Simulation summary

orthorhombic Pr₂Mn₃C₆ [Cmmm] was studied in PBE, where its lattice constant a equals 7.830 Å, its lattice constant b equals 8.760 Å and its lattice constant c equals 3.495 Å. Within r²SCAN, B-Ta2O5 [C2/c] (at 2 GPa) is found to have a hole mass (harmonic mean over directions) of 4.285 m_e. orthorhombic Mg₃B₂Se₆ [Pnnm] was studied in PBE+D3 (remark: doubtful: it includes the strain energy of another functional's geometry), where its formation energy equals -0.75 eV per atom. Within PBEsol, cubic PtCu₃ [Pm3̄m] (on the lattice of PtNi3) is found to have a density of states within about 0.2 eV of the Fermi level of 0.456 states/eV per atom.